Computed values

gaseous TiF4(PMe3)⁻, doublet, anion of: tetrafluoro(trimethylphosphine)titanium; ωB97X-D3(BJ); θ_max(F–Ti–P): 179 deg